Simulation summary

Crystal, Symmetry, Case, Functional, Remark, E_f [eV/atom]
ordered FeSe0.25S0.75, -, nanosheet, WC, -, -0.5
Na2Sr6BiSbO12, R-3, -, GGA-PBE, -, -2.2
B2 CoFe, -, -, GGA-PBE, -, -0.1
In3Ga4AlN8, Pm, -, GGA-PBE, -, -0.3
BiSb3Se2Te4, Cm, -, GGA-PBE, -, -0.2
NbMoN2, Pmm2, -, r²SCAN, -, -0.9
SrCa2F6, Immm, -, PET-MAD-S 1.6+D3(BJ) (machine-learned potential), -, -4.3
InGa2Al3As4P2, P1, -, GGA-PBEsol, -, -0.4
W3Pd3Si2Ge, P-6, -, PET-OMat-S (machine-learned potential), -, -0.1
ordered In0.5Ga0.5S, R3m, "nanosheet, number of layers: 1", rev-vdW-DF2, doubtful: it includes the strain energy of another functional's geometry, -0.6
Pt6GeGaSi, P-6, -, DFT-LDA, doubtful: it includes the strain energy of another functional's geometry, -0.5
ordered Sn0.75Si0.25, P1, -, GGA-PBEsol, -, 0.1
Mg2In3GaO8, R-3m, -, GGA-PBEsol, doubtful: it includes the strain energy of another functional's geometry, -2.0
V2SnMoO8, Immm, -, DFT-LDA, -, -2.4
WSSe, P-3m1, -, PET-OMat-S+D3(BJ) (machine-learned potential), -, -0.7
Co4Cu3, P3m1, -, DFT-LDA, doubtful: it includes the strain energy of another functional's geometry, 0.1